Computed values

InAs(110) on top of SrN₆(011) was studied in r2SCAN+rVV10 with HSE06 band edges, where its valence band lineup (InAs measured from SrN₆) equals 2.37 eV and its conduction band lineup (InAs measured from SrN₆) equals -2.25 eV.
BaZrO₃(100) on top of BaHfN₂(001) was studied in r2SCAN+rVV10 with HSE06 band edges, where its valence band lineup (BaZrO₃ measured from BaHfN₂) equals -1.55 eV and its conduction band lineup (BaZrO₃ measured from BaHfN₂) equals 0.98 eV.
NaCl(100) on top of InGaAs₂(001) [zincblende (100)] was studied in r2SCAN+rVV10 with HSE06 band edges, where its valence band lineup (NaCl measured from InGaAs₂) equals -3.38 eV and its conduction band lineup (NaCl measured from InGaAs₂) equals 2.74 eV.
Fm-3m HfO2(111) on R-3m KDyS2(0001) was studied in r2SCAN+rVV10 with HSE06 band edges (remark: 4f levels left out), where its valence band lineup (HfO₂ measured from KDyS₂) equals -4.80 eV and its conduction band lineup (HfO₂ measured from KDyS₂) equals -2.53 eV.
F-43m ScPtSb(110) on Cmc21 ZrGeTe4(010) was studied in r2SCAN+rVV10 with HSE06 band edges, where its valence band lineup (ScPtSb measured from ZrGeTe₄) equals 0.28 eV and its conduction band lineup (ScPtSb measured from ZrGeTe₄) equals 0.42 eV.
Within r2SCAN+rVV10 with HSE06 band edges, CaWO₄(001) on top of AlGa₃N₄(010) [wurtzite (11-20)] is found to have a valence band lineup (CaWO₄ measured from AlGa₃N₄) of -1.59 eV and a conduction band lineup (CaWO₄ measured from AlGa₃N₄) of 0.26 eV.
ZnCN₂(110) on top of hexagonal GaN(10-10) was studied in r2SCAN+rVV10 with HSE06 band edges, where its valence band lineup (ZnCN₂ measured from GaN) equals -0.86 eV and its conduction band lineup (ZnCN₂ measured from GaN) equals 0.86 eV.
Within r2SCAN+rVV10 with HSE06 band edges, HfO₂(010) [Pbca] on top of trigonal La₂O₃(01-11) is found to have a valence band lineup (HfO₂ measured from La₂O₃) of -0.89 eV and a conduction band lineup (HfO₂ measured from La₂O₃) of -0.16 eV.
Within r2SCAN+rVV10 with HSE06 band edges, Fd-3m Si(111) on R-3c TeO3(10-11) is found to have a valence band lineup (Si measured from TeO₃) of 2.49 eV and a conduction band lineup (Si measured from TeO₃) of 0.46 eV.
Sc₄C₃(100) on top of Ho₂O₃(100) was studied in r2SCAN+rVV10 with HSE06 band edges (remark: 4f levels left out), where its valence band lineup (Sc₄C₃ measured from Ho₂O₃) equals 4.44 eV and its conduction band lineup (Sc₄C₃ measured from Ho₂O₃) equals -0.13 eV.
Within HSE06, CdSnP₂(101) on top of ZnGeAs₂(101), lattice match 3 (remark: not checked against measurements) is found to have a valence band lineup (CdSnP₂ measured from ZnGeAs₂) of -0.40 eV and a conduction band lineup (CdSnP₂ measured from ZnGeAs₂) of -0.24 eV.
BaWO₄(001) on top of Ga₂AsP(001) [zincblende (100)] was studied in r2SCAN+rVV10 with HSE06 band edges, where its valence band lineup (BaWO₄ measured from Ga₂AsP) equals -4.60 eV and its conduction band lineup (BaWO₄ measured from Ga₂AsP) equals -0.15 eV.